Computed values

Ga7P2AsSb4 in R3m was studied in PET-OMAD-S (machine-learned potential), where its ΔE_f equals -0.17 eV atom⁻¹.
Within r2SCAN, Cs2Zn2AsP in P-6m2 is found to have a ΔE_f of -0.54 eV atom⁻¹.